Computed values

tin(IV) sulfite [P2₁/c], Mössbauer signal from 119Sn nuclei by r2SCAN => isomer shift against CaSnO3 or SnO2 (Sn) -0.05 mm/s, quadrupole splitting (Sn) -0.24 mm/s, field gradient Vzz (Sn) 2.60 ×10²¹ V/m², field gradient's asymmetry (Sn) 0.84
SnTa(PO₄)₃ [R3c], Mössbauer signal from 119Sn nuclei by r2SCAN => isomer shift against CaSnO3 or SnO2 (Sn) -0.46 mm/s, quadrupole splitting (Sn) -0.09 mm/s, field gradient Vzz (Sn) 1.03 ×10²¹ V/m², field gradient's asymmetry (Sn) 0.00
Hf4SnC2Te [P-6m2], 119Sn Mössbauer spectrum by r2SCAN => isomer shift against CaSnO3 or SnO2 (Sn) 2.03 mm/s, quadrupole splitting (Sn) 2.42 mm/s, field gradient Vzz (Sn) -29.2 ×10²¹ V/m², field gradient's asymmetry (Sn) 0.00
BaLaMg2Sn2 [P-3m1], 119Sn Mössbauer spectrum by r2SCAN => isomer shift against CaSnO3 or SnO2 (Sn) 1.80 mm/s, quadrupole splitting (Sn) -0.02 mm/s, field gradient Vzz (Sn) 0.27 ×10²¹ V/m², field gradient's asymmetry (Sn) 0.00
SnN2 [Pa-3], 119Sn Mössbauer spectrum by r2SCAN => isomer shift against CaSnO3 or SnO2 (Sn) 0.81 mm/s, quadrupole splitting (Sn) -0.04 mm/s, field gradient Vzz (Sn) 0.54 ×10²¹ V/m², field gradient's asymmetry (Sn) 0.00
SrCa₄Al₅Sn [P6̄m2], Mössbauer signal from 119Sn nuclei by r2SCAN => isomer shift against CaSnO3 or SnO2 (Sn) 2.01 mm/s, quadrupole splitting (Sn) -0.67 mm/s, field gradient Vzz (Sn) 8.04 ×10²¹ V/m², field gradient's asymmetry (Sn) 0.00
BaAlSn [P6₃/mmc], Mössbauer signal from 119Sn nuclei by r2SCAN => isomer shift against CaSnO3 or SnO2 (Sn) 1.81 mm/s, quadrupole splitting (Sn) 0.31 mm/s, field gradient Vzz (Sn) -3.70 ×10²¹ V/m², field gradient's asymmetry (Sn) 0.00
Rb₂SnIBr₅ [I4mm], Mössbauer signal from 119Sn nuclei by r²SCAN+rVV10 => isomer shift against CaSnO3 or SnO2 (Sn) 1.10 mm/s, quadrupole splitting (Sn) 0.07 mm/s, field gradient Vzz (Sn) -0.81 ×10²¹ V/m², field gradient's asymmetry (Sn) 0.00
Mg₂Au₄GaSn [R3̄m], Mössbauer signal from 119Sn nuclei by r2SCAN => isomer shift against CaSnO3 or SnO2 (Sn) 2.28 mm/s, quadrupole splitting (Sn) -0.40 mm/s, field gradient Vzz (Sn) 4.80 ×10²¹ V/m², field gradient's asymmetry (Sn) 0.00
Ba₄SnBi₄ [P4₂/nmc], Mössbauer signal from 119Sn nuclei by r²SCAN+rVV10 => isomer shift against CaSnO3 or SnO2 (Sn) 1.98 mm/s, quadrupole splitting (Sn) 0.01 mm/s, field gradient Vzz (Sn) -0.085 ×10²¹ V/m², field gradient's asymmetry (Sn) 0.00
C12H9Cl3N2Sn [P-1], 119Sn Mössbauer spectrum by r²SCAN+rVV10 => isomer shift against CaSnO3 or SnO2 (Sn) 1.08 mm/s, quadrupole splitting (Sn) 1.80 mm/s, field gradient Vzz (Sn) -21.8 ×10²¹ V/m², field gradient's asymmetry (Sn) 0.03
BaPdGaSn [R3m], Mössbauer signal from 119Sn nuclei by r2SCAN => isomer shift against CaSnO3 or SnO2 (Sn) 2.00 mm/s, quadrupole splitting (Sn) 0.28 mm/s, field gradient Vzz (Sn) -3.33 ×10²¹ V/m², field gradient's asymmetry (Sn) 0.00
La₆AgSn [I4/mmm], Mössbauer signal from 119Sn nuclei by r2SCAN => isomer shift against CaSnO3 or SnO2 (Sn) 1.89 mm/s, quadrupole splitting (Sn) 0.13 mm/s, field gradient Vzz (Sn) -1.54 ×10²¹ V/m², field gradient's asymmetry (Sn) 0.00
Pb₃Sn₂GeTe₆ [C2/m], Mössbauer signal from 119Sn nuclei by r²SCAN+rVV10 => isomer shift against CaSnO3 or SnO2 (Sn) 3.55 mm/s, quadrupole splitting (Sn) -0.05 mm/s, field gradient Vzz (Sn) 0.61 ×10²¹ V/m², field gradient's asymmetry (Sn) 0.24
ScInSnI₆ [P312], Mössbauer signal from 119Sn nuclei by r²SCAN+rVV10 => isomer shift against CaSnO3 or SnO2 (Sn) 3.98 mm/s, quadrupole splitting (Sn) -0.03 mm/s, field gradient Vzz (Sn) 0.33 ×10²¹ V/m², field gradient's asymmetry (Sn) 0.00
SnSb3 [Pmm2], 119Sn Mössbauer spectrum by r²SCAN+rVV10 => isomer shift against CaSnO3 or SnO2 (Sn) 2.53 mm/s, quadrupole splitting (Sn) -0.22 mm/s, field gradient Vzz (Sn) 2.64 ×10²¹ V/m², field gradient's asymmetry (Sn) 0.00
Ba₈ZnSn₂ [C2/m], Mössbauer signal from 119Sn nuclei by r2SCAN => isomer shift against CaSnO3 or SnO2 (Sn) 1.94 mm/s, quadrupole splitting (Sn) 0.40 mm/s, field gradient Vzz (Sn) -4.39 ×10²¹ V/m², field gradient's asymmetry (Sn) 0.81
La5Sn2Bi2 [Cmce], 119Sn Mössbauer spectrum by r²SCAN+rVV10 => isomer shift against CaSnO3 or SnO2 (Sn) 1.88 mm/s, quadrupole splitting (Sn) -1.10 mm/s, field gradient Vzz (Sn) 13.2 ×10²¹ V/m², field gradient's asymmetry (Sn) 0.12
CdSnAsP [I2₁2₁2₁], Mössbauer signal from 119Sn nuclei by r²SCAN+rVV10 => isomer shift against CaSnO3 or SnO2 (Sn) 1.71 mm/s, quadrupole splitting (Sn) -0.09 mm/s, field gradient Vzz (Sn) 1.02 ×10²¹ V/m², field gradient's asymmetry (Sn) 0.80
EuSn₂Br₆ [R3̄m], Mössbauer signal from 119Sn nuclei by r²SCAN+rVV10 => isomer shift against CaSnO3 or SnO2 (Sn) 4.26 mm/s, quadrupole splitting (Sn) -0.15 mm/s, field gradient Vzz (Sn) 1.82 ×10²¹ V/m², field gradient's asymmetry (Sn) 0.00
Ag₂BeSnSe₄ [I4̄2m], Mössbauer signal from 119Sn nuclei by r²SCAN+rVV10 => isomer shift against CaSnO3 or SnO2 (Sn) 1.70 mm/s, quadrupole splitting (Sn) -0.40 mm/s, field gradient Vzz (Sn) 4.77 ×10²¹ V/m², field gradient's asymmetry (Sn) 0.00
KTlSnTe₂ [C2/m], Mössbauer signal from 119Sn nuclei by r²SCAN+rVV10 => isomer shift against CaSnO3 or SnO2 (Sn) 3.34 mm/s, quadrupole splitting (Sn) 0.94 mm/s, field gradient Vzz (Sn) -10.9 ×10²¹ V/m², field gradient's asymmetry (Sn) 0.46
La₁₂Ni₆Sn [Im3̄], Mössbauer signal from 119Sn nuclei by r2SCAN => isomer shift against CaSnO3 or SnO2 (Sn) 1.85 mm/s, quadrupole splitting (Sn) 0.00 mm/s
YRuRhSn [F4̄3m], Mössbauer signal from 119Sn nuclei by r2SCAN => isomer shift against CaSnO3 or SnO2 (Sn) 1.44 mm/s, quadrupole splitting (Sn) 0.00 mm/s